Task: estimate the r2SCAN+rVV10 result for the band of the O-H stretch of weakly hydrogen-bonded OH bonded to Si (the lower in wavenumber of 2 such; one mode per cell) at the reacting site before the step O-H* + Ru(EtCp)(dmpd) → O-Ru(dmpd)* + EtCpH (dmpd = 2,4-dimethylpentadienyl) on hydroxylated α-cristobalite SiO2(101) (single silanols, 4.9 OH/nm²) (1.6 nm² cell).
Answer: mean length of the stretching bonds 0.968 Å, Cartesian force constant between the bond's two atoms (along the bond) 47.1 eV/Å² and hydrogen-bond length from H to O 2.30 Å

Task: estimate the rev-vdW-DF2 result for the band of the C-H stretch of CH3 bonded to N (the higher in wavenumber of 2 such; one mode per cell) at the reacting site after the step SiMe2(NMe2)2 → SiMe2(NMe2)* + NMe2* on bare monoclinic HfO2(-111) (1.3 nm² cell) (remark: the product may have lower forms).
Answer: mean length of the stretching bonds 1.096 Å

Q: What does r2SCAN+rVV10 give for the band of the C-H stretch of CH3 bonded to Si (the lower in wavenumber of 2 such; one mode per cell) at the reacting site after the step SiMe3(NMe2) → SiMe3* + NMe2* on clean β-Si3N4(0001) slab (1.5 nm² cell) (remark: the product may have lower forms)?
A: The mean length of the stretching bonds is 1.099 Å and the Cartesian force constant between the bond's two atoms (along the bond) is 28.9 eV/Å².

Task: estimate the r2SCAN+rVV10 result for the band of the Ge-H stretch of GeH bonded to three Si (one mode per cell) at the reacting site after the step H2O(g) → OH* + H* (at the two atoms of one dimer (bare Si and bare Ge)) on (2×1) Si(001) with H termination everywhere else (2.4 nm² cell) (remark: the product may have lower forms).
Answer: mean length of the stretching bonds 1.537 Å and Cartesian force constant between the bond's two atoms (along the bond) 15.2 eV/Å²

Q: What does r2SCAN+rVV10 give for the band of the Si-C stretch of CH3 bonded to Si (one mode per cell) at the reacting site before the step Cl* + SiMe3* → SiMe3Cl (earlier: SiMe3Cl dissociates at its bond to Cl) on clean Ru(0001) (1.0 nm² cell)?
A: The mean length of the stretching bonds is 1.889 Å, the Cartesian force constant between the bond's two atoms (along the bond) is 12.3 eV/Å² and the share of the named motion in the band is 75 %.

Task: estimate the PBEsol result for the band of the Al-O stretch of OH bonded to Al (mixed with the motion of the slab's own bonds; 2 modes per cell) at the reacting site after the step O-H* + SiMe3(NMe2) → O-SiMe3* + HNMe2 on OH/H-terminated AlN(10-10) (one OH on each surface Al, one H on each surface N) (0.9 nm² cell) (remark: the product may have lower forms).
Answer: mean length of the stretching bonds 1.747 Å

Task: estimate the r2SCAN+rVV10 result for the band of the antisymmetric C-H stretch of CH3 bonded to O (4 modes per cell) at the reacting site after the step O-H* + SiPh(OMe)3 → O-SiPh(OMe)2* + MeOH on hydroxylated α-Al2O3(0001), with 15.3 bridging OH per nm² (1.4 nm² cell) (remark: the product may have lower forms).
Answer: mean length of the stretching bonds 1.094 Å and Cartesian force constant between the bond's two atoms (along the bond) 29.5 eV/Å²